According to HSE06+D3(BJ), C₅H₅BO₄ [P2₁/c] has a computed bandgap of 3.71 eV. At the HSE06 level, Pb₄SSe₂Te [Cmmm] shows a computed bandgap of 0.68 eV.